Computed values

## Ti in P63/mmc, I2 stacking fault on (0001), under 3% compressive strain along the plane's normal, counting the work against that constant stress
PBEsol on r²SCAN geometries results
remark: not checked against measurements
fault energy per unit area: 360 mJ/m²

## single gas-phase pair of neutral Nb and W atoms, lowest electronic state found, head-on collision, by centre-of-mass energy
scalar-relativistic MP2 results
remark: not checked against measurements
distance of closest approach at 300 eV: 0.933 Å
distance of closest approach at 1000 eV: 0.705 Å
distance of closest approach at 3000 eV: 0.520 Å

## anation of aqueous [Pd(H₂O)₄]²⁺ by Cl⁻ yielding [PdCl(H₂O)₃]⁺ + H₂O
LC-ωPBE-D3(BJ)/SMD//B3LYP-D4 with no outer waters results
remark: the same calculation in ωB97M-V/SMD missed its lab check; the method's mean absolute error on like measurements is 8.8 log units
log K for binding at 25 °C: 17.0

## silanol-terminated SiO₂ (α-cristobalite, (101) face) with 4.9 single ≡Si–OH sites per nm², surface O atom (bonded to Si, and to Sn of the adsorbate; 0.4 Å below the adsorbate-free surface's top heavy atom) beside the adsorbed product of the step Sn-O-H* + HfCl4 → Sn-O-HfCl3* + HCl (earlier: SnCl4 binds at O-H and loses Cl as HCl, then H2O replaces the grafted group's Cl with OH, releasing HCl (three times)), coverage 0.61 per nm²
PBEsol ΔSCF on r²SCAN+rVV10 geometries results
remark: its lab check passed, but had no case like this; the product may have lower forms
O 1s binding energy (referenced to the vacuum level of the adsorbate-free surface, calibrated to one measured line): 537.48 eV
ΔBE(O 1s) vs. the substrate peak: -0.47 eV

## V_O–F complex near the a-Al₂O₃/bixbyite In₂O₃(001) interface, 4.7 Å into the bixbyite In2O3 from interface 1
HISS results
remark: one site in one model; not checked against measurements
passivation energy E_pass relative to F₂ molecules at E_F = E_VBM + E_g/2 of bixbyite In₂O₃ (< 0 if exothermic): -3.90 eV
passivation reaction energy (negative if exothermic) from HF, releasing 1/2 H2 (Fermi level at mid-gap of bixbyite In2O3): -0.86 eV

## a-InGaZnO₄ model prepared by cooling at 3 K/ps, Ga atom (bonded to 4 O and 1 H; to 4 O without the defect; 1.97 Å from the defect) at interstitial H (charge -1; as H on metal; nearest metals Zn at 1.6 Å, Ga at 2.0 Å, Zn at 2.2 Å, Zn at 2.8 Å and Ga at 2.9 Å)
DFT-r2SCAN results
remark: such values missed their lab check; a learned potential made the glass; usually not the lowest form at this charge
⁷¹Ga C_Q: -14.8 MHz
asymmetry parameter of the nuclear quadrupole interaction: 0.56

## the gas-phase abstraction WO2Cl2 + SiH3 → WO2Cl + SiH3Cl
transition-state theory with Eckart tunneling on ωB97M-V//ωB97X-D3(BJ) results
remark: not checked against measurements; overstated, as the saddle lies below the reactants; strong spin-orbit coupling is left out
log10 of the high-pressure-limit rate constant (cm³ molecule⁻¹ s⁻¹) at 100 °C: -11.3
log10 of the high-pressure-limit rate constant (cm³ molecule⁻¹ s⁻¹) at 200 °C: -11.7
log10 of the high-pressure-limit rate constant (cm³ molecule⁻¹ s⁻¹) at 300 °C: -12.0
log10 of the high-pressure-limit rate constant (cm³ molecule⁻¹ s⁻¹) at 400 °C: -12.2

## PF₂* → PF* + F* on Rh(111)
rev-vdW-DF2 results
remark: this method missed its lab check
E_a from the adsorbed reactant: 0.80 eV

## hydroxylated monoclinic ZrO2(-111), with 4.5 bridging OH per nm², carrying the product of O-H* + RuCp2 → O-Ru(C5H5)* + CpH, reaction Ru(C5H5)* + H2 → RuH* + CpH, 1.33 nm² cell, gas at 10 Pa
transition-state theory on optB88-vdW//r²SCAN+rVV10 results
remark: not checked against measurements; a lower path may exist; the precursor's own reaction is doubtful; the product can fall back, so it assumes a further step that takes 1 s; with estimated vibrations
log₁₀ of the net reaction rate per surface site (s⁻¹) at 150 °C, side reactions ignored: -23.1
log₁₀ of the net reaction rate per surface site (s⁻¹) at 250 °C, side reactions ignored: -18.2
log₁₀ of the net reaction rate per surface site (s⁻¹) at 350 °C, side reactions ignored: -14.9
log₁₀ of the net reaction rate per surface site (s⁻¹) at 450 °C, side reactions ignored: -13.9

## InAl7N8 in Cm, Ti on Al's site, an ordered alloy, on the 4b site with 4 N neighbours at a mean 1.90 Å
DD-RSH-CAM results
remark: less sure for a partly filled d or f shell; this method missed its lab check
(1+/0) charge transition level above the VBM: 3.57 eV
(1+/0) charge transition level below the CBM: 1.65 eV

## Si(111), with one H on each top Si atom, etch step (*Si)SiI3 + H2O(g) → *SiH + SiI3(OH)(g) (H2O breaking the last Si-Si back bond), 1.15 nm² cell
transition-state theory on HSE06-D3(BJ)//r²SCAN+rVV10 with a ωB97M-V cluster correction results
remark: r2SCAN+rVV10 missed its lab check on barriers; a lower path may exist
base-10 logarithm of the reaction rate in s⁻¹ per unoccupied site, starting from the gaseous reactant at 1 Torr and 25 °C: -28.6
base-10 logarithm of the reaction rate in s⁻¹ per unoccupied site, starting from the gaseous reactant at 1 Torr and 250 °C: -15.4
base-10 logarithm of the reaction rate in s⁻¹ per unoccupied site, starting from the gaseous reactant at 1 Torr and 600 °C: -8.2
common logarithm of the rate coefficient in s⁻¹ for crossing the barrier from the adsorbed state at 25 °C: -22.8
common logarithm of the rate coefficient in s⁻¹ for crossing the barrier from the adsorbed state at 250 °C: -8.7

## gaseous MoCl2(NMe2)⁺, triplet, cation of: dichloro(dimethylamido)molybdenum
ωB97X-D3(BJ) results
charge on the Mo atom from Hirshfeld population analysis (HPA): 0.79 e
Hirshfeld charge per Cl atom: -0.06 e
net charge on the dimethylamino ligand from Hirshfeld population analysis: 0.33 e
spin population (Hirshfeld) of the molybdenum atom: 1.91
Hirshfeld ρ_s per Cl atom: 0.10
Hirshfeld ρ_spin(NMe₂): -0.12

## Ru(0001)/RuAl(110) contact with hcp Ru below and CsCl-type RuAl above, listed from the bottom up, matched at 10:5 surface cells, strained by up to 2.5%, close-packed rows parallel
DFT-PBEsol results
remark: the same calculation in r2SCAN missed its lab check; an idealized interface
W_ad of the Ru/RuAl interface with Ru below: 4.91 J m⁻²

## Te-substitutional P in freestanding ML 2H-WTe₂
DFT-HSE06 results
remark: not checked against measurements
formation energy when neutral (from black P and solid Te): 0.56 eV

## bare W(110), inhibitor layer of diethyl disulfide (bound by Et2S2 → 2 C2H5S*), 1.48 nm² cell
r²SCAN+rVV10 results
remark: this method missed its lab check on layers' densities and losses
saturation coverage, until sites run out or further molecules gain over 2.1 eV less than the first: 2.7 molecules per nm²

## Pca2₁ Hf₀.₅Zr₀.₅O₂ with 6.25% Gd on cation sites, compensated by vacancies on 1.56% of O sites, stress-free, one quasi-random Hf15Zr15Gd2O63 cell, uniform polarization reversal with the polar and spacer layers swapping roles
r²SCAN+rVV10 results
remark: not checked against measurements
ferroelectric switching barrier: 48.8 meV per formula unit
end-point energy difference of the switching path (final minus initial) at fixed dopant arrangement: 18.8 meV per formula unit
½ΔP on switching, c-axis component: 48.4 μC/cm2

## GeO₂ glass, reaction Ge-O + H2O → Ge-OH + H-O of one molecule with one Ge-O bond, mean over 3 typical bonds
r²SCAN+rVV10 results
remark: this method missed its lab check on reaction energies; a learned potential made the glass; at some sites the attacked bond doesn't fully break
energy of reaction from the separated gas molecule and glass, negative when energetically favored: 0.04 eV

## the reaction CH3C(CH2)CH2* + O* → CH3C(CH)CH2* + OH* on Mo(110)
harmonic transition-state theory on optB88-vdW//rev-vdW-DF2 results
remark: the same calculation in rev-vdW-DF2 missed its lab check on barriers
log10 k_fwd (s⁻¹ per site, unit coverages) at 200 °C: -1.1
log10 k_fwd (s⁻¹ per site, unit coverages) at 300 °C: 1.4
log10 k_fwd (s⁻¹ per site, unit coverages) at 400 °C: 3.1
log10 k_b (s⁻¹ per site, unit coverages) at 300 °C: 7.8

## a-TiO₂ with an OH site density of 4.1 sites/nm², reaction Hacac → acac* + H* (by O-H scission; Hacac = acetylacetone (enol)), 1.46 nm² cell, gas at 10 Pa
transition-state theory on r²SCAN+rVV10 results
remark: this method missed its lab check on sticking probabilities; no saddle was found; one patch of a glass that a learned potential made; the product can fall back, so it assumes a further step that takes 1 s
log₁₀ of the net reaction rate per surface site (s⁻¹) at 150 °C, side reactions ignored: 0.6
log₁₀ of the net reaction rate per surface site (s⁻¹) at 250 °C, side reactions ignored: -2.3
log₁₀ of the net reaction rate per surface site (s⁻¹) at 350 °C, side reactions ignored: -4.2
log₁₀ of the net reaction rate per surface site (s⁻¹) at 450 °C, side reactions ignored: -5.6

## RuCl(CO)* → RuCl* + CO* on Ru(0001)
r²SCAN+rVV10//rev-vdW-DF2 results
remark: this method puts whole depositions too far uphill
reaction energy relative to isolated adsorbed species, without coadsorbate interactions: 0.08 eV

## YOsB4 in Pbam, r2SCAN structure, axes c < a < b
DFT-r2SCAN results
ballistic-limit conductance per cross-sectional area, current crossing the (111) plane: 0.242 ×10¹⁵ S/m²

## aqueous [Pt(C2H7NO)(H2O)2]²⁺, square planar, singlet, ligand bound by 1 alcohol OH and 1 amine N, protonated at coordinated alcohol O; ligand, in any protonation state: ethanolamine
B3LYP-D4/C-PCM with no outer waters results
length of the bond between Pt and the amine N of the ligand: 2.025 Å
bond length from Pt to the ligand's alcohol OH: 2.041 Å
length of the shortest Pt–OH₂ bond: 2.049 Å
Pt–H2O bond length (max): 2.090 Å

## single gas-phase pair of neutral Ti and Xe atoms, lowest electronic state found, spin-unrestricted
scalar-relativistic r²SCAN results
number of unpaired electrons (n_α − n_β) at r = 0.25 Å: 2
number of unpaired electrons (n_α − n_β) at r = 0.4 Å: 2
number of unpaired electrons (n_α − n_β) at r = 0.45 Å: 2
number of unpaired electrons (n_α − n_β) at r = 0.5 Å: 2
number of unpaired electrons (n_α − n_β) at r = 0.6 Å: 2
number of unpaired electrons (n_α − n_β) at r = 0.7 Å: 2

## the reaction CH3CH* → CH3* + CH* on Si-terminated C49-TiSi2(021) (axes a < c < b)
r²SCAN+rVV10//rev-vdW-DF2 results
remark: not checked against measurements
reaction energy relative to isolated adsorbed species, without coadsorbate interactions: -1.07 eV

## adsorbed Ag monomer on the clean (0001) surface of beta-Si₃N₄, unreacted with the surface
rev-vdW-DF2 results
remark: the same calculation in r2SCAN+rVV10 missed its lab check; the surface is metastable, as it has a lower form
E_b = E_slab + E_atom − E_slab+atom: 2.06 eV

## NiSi2 in Fm-3m, randomly placed interstitial H atoms, 12.1 per 100 lattice sites
DFT-PBEsol results
remark: many defects may have changed form on relaxing; not fully relaxed
root-mean-square displacement of atoms from their ideal lattice positions: 0.27 Å
largest principal strain against the perfect crystal at equal volume (in any cell, uncertain by up to 2 points): 1.2 %
average interstitial–Si coordination number: 7.3
average interstitial–Ni coordination number: 3.5

## SiHI₂ on Si-terminated hexagonal MoSi₂(101̄1)
rev-vdW-DF2 results
remark: the surface itself rearranges; an adsorbate has partly split; some starts fell apart, so it may be short-lived
shortest bond between an Si atom of the adsorbate and an Si atom of the surface: 2.42 Å
shortest Si–Mo bond length between adsorbate and surface: 2.51 Å
shortest I–Si bond length between adsorbate and surface: 2.63 Å
shortest I–Mo bond length between adsorbate and surface: 2.92 Å
maximum I–Si bond distance in the adsorbate: 3.07 Å
Si–H bond length in the adsorbate: 1.51 Å

## ligand redistribution MoO₂Br₂(g) + SiH(CH₃)₃(g) → MoH(O)₂Br(g) + SiBr(CH₃)₃(g)
transition-state theory with Eckart tunneling on PW6B95-D3(BJ)//ωB97X-D3(BJ) results
remark: not checked against measurements
log10 of the high-pressure-limit rate constant (cm³ molecule⁻¹ s⁻¹) at 100 °C: -25.9
log10 of the high-pressure-limit rate constant (cm³ molecule⁻¹ s⁻¹) at 200 °C: -23.6
log10 of the high-pressure-limit rate constant (cm³ molecule⁻¹ s⁻¹) at 300 °C: -22.1
log10 of the high-pressure-limit rate constant (cm³ molecule⁻¹ s⁻¹) at 400 °C: -21.0

## Pt₅Ca in P6/mmm, #191
PBEsol + Boltzmann transport results
remark: the same calculation in r2SCAN missed its lab check
phonon-limited electrical resistivity along a at 673 K: 46.7 μΩ-cm
phonon-limited electrical resistivity along c at 673 K: 30.5 μΩ-cm
orientationally averaged phonon-limited resistivity at 673 K: 39.7 μΩ-cm

## gas-phase reaction Mn(acac)2 → Mn(acac) + acac, acac: acetylacetonato
a collision-limit estimate on r²SCAN-D4//PBE0-D3(BJ) results
remark: not checked against measurements
log10 of the upper limit to the high-pressure-limit rate constant (s⁻¹) at 200 °C: -26.7
log10 of the upper limit to the high-pressure-limit rate constant (s⁻¹) at 300 °C: -18.4
log10 of the upper limit to the high-pressure-limit rate constant (s⁻¹) at 400 °C: -12.6

## tetragonal (P42/nmc) Hf0.5Zr0.5O2 with Y on 9.38% of the cation sites and P on 9.38% of the cation sites, stress-free, one quasi-random Hf13Zr13Y3P3O64 cell
HSE06 on r²SCAN+rVV10 geometries results
remark: the same calculation in r2SCAN+rVV10 missed its lab check; a more distorted form of the stress-free monoclinic phase is lower; the tetragonal cell is distorted, and is tetragonal only on average
ΔE relative to the monoclinic phase: -114.9 meV per formula unit

## gas-phase dissociative electron attachment e⁻ + MoCp(OMe)2 → MoCp(OMe)⁻ + OCH3
PBE0-D3(BJ)//ωB97X-D3(BJ) results
remark: not checked against measurements
0 K thermochemical threshold energy: 2.75 eV